First-principles data

Task: estimate the PBEsol result for grain boundary diffusion of Ru along the Σ5 (210)[001] symmetric tilt grain boundary in fcc Cu (remark: the same calculation in r2SCAN missed its lab check).
Answer: diffusion activation energy along [001], including any defect formation 1.07 eV, diffusion activation energy along [1-20], including any defect formation 1.25 eV, activation energy in the easiest direction minus the bulk value -1.49 eV and effective boundary activation energy with segregation, Q_gb + E_seg, minus the bulk activation energy (lowest-Q direction) -1.56 eV